AM05 run on As3 Sb1 Sn4 (Pm-3m) (remark: doubtful: it includes the strain energy of another functional's geometry) finished: mixing energy relative to SnAs and SnSb in the Fm-3m structure = 30.03 meV atom⁻¹